First-principles data

DFT-r2SCAN predicts that Sr2MgIr4Ge3 [P-4m2, no. 115] has a mean density of states in a window of roughly ±0.4 eV centred on EF of 0.356 states/eV per atom.
PET-OMat-S (machine-learned potential) predicts that a neutral Hf vacancy (8-fold site) in Hf3TaRu2 [P4/mmm] (24-atom cell, from the pure elements) has an E_f of 4.11 eV.
DFT-PBEsol predicts that a substitutional La impurity at the Ra site (La_Ra) in NaCl-type RaO (1 in 16) (remark: doubtful) has a substitutional energy of -1.21 eV.
PET-OMat-S (machine-learned potential) gives PdNi2Au3Sn6 [P-3m1, no. 164] a lowest ω_opt(Γ) (< 0 if imaginary) of 36.37 cm-1.
HSEsol gives a K2CuIrH6(11-20) slab [P-3m1, no. 164] (11.3 Å film) an ionisation energy of 4.34 eV.
DFT (LDA) gives a neutral Pd-on-Ti antisite (6-fold site) in Ti10PdSb5 [C2] (32-atom cell) a mean density of states in a window of roughly ±0.4 eV centred on EF of 1.065 states/eV per atom.
r2SCAN+SOC gives a substitutional vanadium impurity at the Zr site in HfZrO [P21/c, no. 14] (1 in 8) a mean density of states in a window of roughly ±0.4 eV centred on EF of 0.377 states/eV per atom.
DFT (LDA) gives a neutral native Pb interstitial (Pb_i) in Pb2SeTe [Pmmn, no. 59] (32-atom cell, from the pure elements) (remark: doubtful: it includes the strain energy of another functional's geometry) an E_f of 1.50 eV.